Computed values

At the r2SCAN+rVV10 level, SbTe (Fm-3m) shows a bulk modulus of 58 GPa. At the r²SCAN level, Pb2PtO4 (Pbam) shows a bulk modulus of 52 GPa.